{"compound": "NiAgPd2Sn2", "space_group": "P3m1", "method": "MACE-MPA-0 (machine-learned potential)", "lowest q = 0 optical phonon frequency ν_opt (minus sign if imaginary) [cm^-1]": 59.64}
{"compound": "Li2V2Se3S", "space_group": "P3m1", "method": "DFT (PBEsol)", "lowest q = 0 optical phonon frequency ν_opt (minus sign if imaginary) [cm^-1]": 54.00}
{"compound": "Lu2AsTe", "space_group": "P6_3/mmc", "method": "DFT (PBEsol)", "lowest q = 0 optical phonon frequency ν_opt (minus sign if imaginary) [cm^-1]": 58.14}
{"compound": "Pb3Nb2HfO9", "space_group": "P-3m1", "method": "DFT (PBEsol)", "lowest q = 0 optical phonon frequency ν_opt (minus sign if imaginary) [cm^-1]": -51.86}
{"compound": "K2InAsI6", "space_group": "R3", "method": "PET-OMAD-S (machine-learned potential)", "lowest q = 0 optical phonon frequency ν_opt (minus sign if imaginary) [cm^-1]": 20.64}
{"compound": "ZnCdH4F8", "space_group": "F222", "method": "SevenNet-0+D3(BJ) (machine-learned potential)", "lowest q = 0 optical phonon frequency ν_opt (minus sign if imaginary) [cm^-1]": 55.37}
{"compound": "SnNi3S4", "space_group": "P-43m", "method": "GAM", "lowest q = 0 optical phonon frequency ν_opt (minus sign if imaginary) [cm^-1]": 82.35}
{"compound": "C4H4N6S2", "space_group": "C2/c", "system": "at 2 GPa", "method": "rVV10", "lowest q = 0 optical phonon frequency ν_opt (minus sign if imaginary) [cm^-1]": 60.01}
{"compound": "CsMg4PAs2", "space_group": "P4/mmm", "method": "MACE-MPA-0 (machine-learned potential)", "lowest q = 0 optical phonon frequency ν_opt (minus sign if imaginary) [cm^-1]": 29.15}
{"compound": "Nb2PtSi2", "space_group": "Immm", "method": "DFT (PBEsol)", "lowest q = 0 optical phonon frequency ν_opt (minus sign if imaginary) [cm^-1]": 114.5}
{"compound": "HfTi2Si3", "space_group": "P-1", "method": "DFT (PBEsol)", "lowest q = 0 optical phonon frequency ν_opt (minus sign if imaginary) [cm^-1]": 117.7}
{"compound": "ordered Ta0.5Nb0.5Pt2", "space_group": "P-3m1", "method": "PET-OMat-S (machine-learned potential)", "lowest q = 0 optical phonon frequency ν_opt (minus sign if imaginary) [cm^-1]": -89.22}
{"compound": "Ce2FeNiN", "space_group": "P4/mmm", "method": "DFT (PBEsol)", "lowest q = 0 optical phonon frequency ν_opt (minus sign if imaginary) [cm^-1]": -62.92}
{"compound": "Hg3Zn5S5Se3", "space_group": "P3m1", "method": "MACE-MPA-0 (machine-learned potential)", "lowest q = 0 optical phonon frequency ν_opt (minus sign if imaginary) [cm^-1]": 14.21}
{"compound": "Y4Hf3Ti3O18", "space_group": "Cm", "method": "MACE-MPA-0 (machine-learned potential)", "lowest q = 0 optical phonon frequency ν_opt (minus sign if imaginary) [cm^-1]": -161.0}
{"compound": "lanthanum scandate (LaScO3)", "space_group": "P3m1", "method": "MACE-MPA-0 (machine-learned potential)", "lowest q = 0 optical phonon frequency ν_opt (minus sign if imaginary) [cm^-1]": 116.4}
{"compound": "Au2Pb", "space_group": "Fd-3m", "method": "r2SCAN meta-GGA", "lowest q = 0 optical phonon frequency ν_opt (minus sign if imaginary) [cm^-1]": -25.26}
{"compound": "SiH8", "space_group": "I-4m2", "system": "at 0.5 GPa", "method": "DFT-LDA", "lowest q = 0 optical phonon frequency ν_opt (minus sign if imaginary) [cm^-1]": 114.1}
{"compound": "CsRb2ReO4", "space_group": "I-4", "method": "PET-OMat-S (machine-learned potential)", "lowest q = 0 optical phonon frequency ν_opt (minus sign if imaginary) [cm^-1]": 24.95}
{"compound": "C4Te6", "space_group": "P2_1/c", "method": "rVV10", "lowest q = 0 optical phonon frequency ν_opt (minus sign if imaginary) [cm^-1]": 27.03}
{"compound": "TiNb2Cd", "space_group": "P4_2/mmc", "method": "PET-OMat-S (machine-learned potential)", "lowest q = 0 optical phonon frequency ν_opt (minus sign if imaginary) [cm^-1]": 73.29}
{"compound": "TaMoCo3Ni3", "space_group": "Amm2", "method": "DFT (PBEsol)", "lowest q = 0 optical phonon frequency ν_opt (minus sign if imaginary) [cm^-1]": 113.7}
{"compound": "AgCu2", "space_group": "Cmcm", "method": "EAM (force field)", "lowest q = 0 optical phonon frequency ν_opt (minus sign if imaginary) [cm^-1]": 56.71}
{"compound": "Ti3TaC2N2", "space_group": "R-3m", "method": "PET-OMAD-S (machine-learned potential)", "lowest q = 0 optical phonon frequency ν_opt (minus sign if imaginary) [cm^-1]": 128.5}
{"compound": "ScAuIn5", "space_group": "P4/mmm", "method": "DFT (PBEsol)", "lowest q = 0 optical phonon frequency ν_opt (minus sign if imaginary) [cm^-1]": 47.57}
{"compound": "MnCo5Ga6", "space_group": "Immm", "method": "PET-OMat-S (machine-learned potential)", "lowest q = 0 optical phonon frequency ν_opt (minus sign if imaginary) [cm^-1]": 105.2}
{"compound": "LiGaTe2", "space_group": "I4/mcm", "method": "DFT (PBEsol)", "lowest q = 0 optical phonon frequency ν_opt (minus sign if imaginary) [cm^-1]": -79.87}
{"compound": "Ba3La6CoIr2", "space_group": "P-31m", "method": "DFT (PBEsol)", "lowest q = 0 optical phonon frequency ν_opt (minus sign if imaginary) [cm^-1]": 24.45}
{"compound": "CsScH2P2O8", "space_group": "P21/c", "system": "+4.5% uniaxial strain along [100], other dimensions held", "method": "DFT (PBEsol)", "lowest q = 0 optical phonon frequency ν_opt (minus sign if imaginary) [cm^-1]": 27.99, "average high-frequency dielectric constant": 2.870, "long-wavelength index of refraction (isotropic average)": 1.694}
{"compound": "ScHf2TiC4", "space_group": "P2/m", "method": "PET-OMAD-S (machine-learned potential)", "lowest q = 0 optical phonon frequency ν_opt (minus sign if imaginary) [cm^-1]": 135.7}
{"compound": "LaPtGaO6", "space_group": "P312", "method": "MACE-MPA-0 (machine-learned potential)", "lowest q = 0 optical phonon frequency ν_opt (minus sign if imaginary) [cm^-1]": 103.0}
{"compound": "Nb4Al3Mo2", "space_group": "P-3m1", "method": "HSE06 hybrid DFT", "lowest q = 0 optical phonon frequency ν_opt (minus sign if imaginary) [cm^-1]": 89.07}